| Compound | Symmetry | Method | V/N [Å³ per atom] |
|---|---|---|---|
| Mg<sub>6</sub>Ga<sub>10</sub>Al | P-31m, no. 162 | DFT-r2SCAN | 18.8 |